| formula | system | method | remark | result |
|---|---|---|---|---|
| SiO2 on Si(111) | mean line of the regular Si atoms inside the amorphous SiO2 in a stack | r2SCAN ΔSCF on HSE06 geometries | one small model of the interface; the frozen core made Si's shifts 12% too large in test molecules; includes this model's interface dipole | Si 2p binding energy shift relative to the average inside the Si layer 3.96 eV |
| Si (elemental silicon) | substitutional nitrogen dopant (N<sub>Si</sub>), charge -1, atom: Si with 1 N at 1.83 Å and 3 Si at 2.35 to 2.43 Å, 1.8 Å from the defect | PBEsol ΔSCF on r2SCAN geometries | such values missed their lab check; one k-point can split like atoms by about 0.3 eV; the frozen core may make Si's shifts 10 to 20% too large | Si 2p core-level shift (CLS) referenced to the ideal bulk crystal 0.56 eV |
| SiO2 on 3C-SiC(001) | Si atom (bonded to 4 O at 1.61 to 1.64 Å; 4.6 Å into the amorphous SiO2 from the interface) in a stack | HSE06 ΔSCF | atoms' shifts narrowly missed their lab check; one small model of the interface; the frozen core made Si's shifts 12% too large in test molecules; includes this model's interface dipole | core-level Si 2p binding-energy shift (relative to the mean line inside the 3C-SiC) 2.47 eV |